amorphous SiO2 surface with an OH density of 4.1 nm⁻², etch step (*O)2Si(OH)2 + H2O(g) + H2O(g) → (*O)Si(OH)3 + *OH + H2O(g) (H2O breaking the Si-O back bond, with a second H2O as the proton's relay), one Si at the site coordinated before the step to O at 1.60, 1.63, 1.64 and 1.64 Å, 1.45 nm² simulation cell; r2SCAN+rVV10 (remark: this method missed its lab check on barriers; a higher saddle may lie on the way; one patch of a glass that a learned potential made; one site of one small amorphous model; the surface is metastable, as it has a lower form); reverse barrier height referenced to the adsorbed products: 0.73 eV